{"formula": "HfMn6Ga4Al2", "sg": "Immm, no. 71", "xc": "DFT (PBE)", "computed band gap on the k-point mesh, which may exceed the true gap (0 if below 0.1 eV) [eV]": 0.00}
{"formula": "Sr2NiTeO6", "sg": "I4/m, no. 87", "xc": "r2SCAN meta-GGA", "computed band gap on the k-point mesh, which may exceed the true gap (0 if below 0.1 eV) [eV]": 1.97}
{"formula": "Eu12Rh5Sb", "sg": "Immm, no. 71", "xc": "PBE+U", "computed band gap on the k-point mesh, which may exceed the true gap (0 if below 0.1 eV) [eV]": 0.00}
{"formula": "MnI2O7", "sg": "Cmcm, no. 63", "xc": "PBE+U", "computed band gap on the k-point mesh, which may exceed the true gap (0 if below 0.1 eV) [eV]": 0.23}
{"formula": "CaMnB3O7", "sg": "Cmme, no. 67", "xc": "PBE+U", "computed band gap on the k-point mesh, which may exceed the true gap (0 if below 0.1 eV) [eV]": 0.81}
{"formula": "CsKCo2F8", "sg": "P4/nmm, no. 129", "xc": "PBE+U", "computed band gap on the k-point mesh, which may exceed the true gap (0 if below 0.1 eV) [eV]": 2.29}
{"formula": "Eu3Ir3Sb4", "sg": "I-43d", "xc": "PBE+U", "computed band gap on the k-point mesh, which may exceed the true gap (0 if below 0.1 eV) [eV]": 0.00}
{"formula": "Rb4NiO3", "sg": "P-1", "xc": "PBE+U", "computed band gap on the k-point mesh, which may exceed the true gap (0 if below 0.1 eV) [eV]": 1.37}